Computed values

compound; space group; case; experimental value; functional; remark; result
TiAsS4; P2/m; -; -; DFT (LDA); -; density of states within about 0.2 eV of the Fermi level 0.450 states/eV per atom
V₃Co₂Pt; P4/mmm, tetragonal; -; -; DFT-r2SCAN; -; bulk modulus 252 GPa
cobalt oxyfluoride; P4₁2₁2, tetragonal; AFM ↑↓↑↓; -; DFT (LDA); -; magnetic moment 0.00 μB per atom
TiAl₇; Fm3̄m, cubic; (001) biaxial strain, ε = +2%; -; DFT-HSE06; -; calculated band gap 0.00 eV
YTa₃O₉; Pnma, orthorhombic; in the unit cell of LaTa₃O₉; -; DFT-PBEsol; -; "lowest optical phonon at the zone centre (negative if imaginary) 14.37 cm⁻¹; mean electronic relative permittivity 5.577; long-wavelength refractive index (mean over directions) 2.362"
Pt6Te5S; R32; -; -; DFT-PBEsol; -; volume 20.6 Å³ per atom
Ta₅Sn; Cmmm, orthorhombic; -; -; SOGGA; -; density of states within about 0.2 eV of the Fermi level 0.707 states/eV per atom
Co2Ni9As; P4/mmm; -2.4% biaxial strain in the (001) plane; -; DFT-PBEsol; -; strain normal to the (001) plane 2.749 %
silicon dioxide; P6₃22, hexagonal; uniaxial strain ε = -1% along [11̄00]; SiO2 (amorphous): electron mass 0.5 m_e (film, tunnelling effective mass, thermally grown thin oxide, Fowler-Nordheim tunnelling); DFT-PBEsol; -; electron effective mass 0.56 electron masses
Cr2Co3; I4/mmm; -; -; DFT-PBEsol; -; formation energy 0.04 eV per atom
TlPb₂F₅; I4/mmm, tetragonal; -; -; DFT (LDA); -; bulk modulus 44 GPa
NpAlGa; P6₃/mmc, hexagonal; -; -; PET-OMat-S (machine-learned potential); -; energy relative to the P6/mmm order with 20% unlike pairs -4.588 meV/atom
Mg₂Ta₂Sc; I4/mmm, tetragonal; -; -; DFT-r2SCAN; -; volume 20.1 Å³ per atom
MgCd₂Te₃; Cc, monoclinic; uniaxial strain ε = +1% along [010]; -; EV93; -; hole mass (harmonic mean over directions) 0.348 m_e
MgHfPtZn; P4₂/mmc, tetragonal; (001) biaxial strain, ε = +3.6%; -; DFT-HSE06; doubtful; energy relative to the unstrained cell 29.71 meV/atom
ZnSnP₁₄; Pnma, orthorhombic; uniaxial strain ε = -1.5% along [010]; -; DFT-r2SCAN; -; "energy relative to the unstrained cell 2.819 meV/atom; uniaxial stress, positive in tension -2.835 GPa"